First-principles data

compound & system & method & remark & energy change on segregation from an interstitial site in bulk NiSi (negative if energetically favourable) [eV] \\
\hline
F interstitial at the (101) twin boundary in MnP-type NiSi & ground-state interstitial site, Γ = 1/1.01 atoms/nm² & DFT-r2SCAN & not checked against measurements & -1.92 \\
interstitial C at the coincidence interface of Pnma NiSi(010) with Ta-terminated WC-type TaN(0001) & most favourable interstitial site, a single solute atom per 1.42 nm², 5:19 in-plane cell ratio, misoriented by 7.4°, TaN strained 3.5%/-3% & DFT-r2SCAN & not checked against measurements; an idealized interface, with no sites tried inside the TaN & -2.39 \\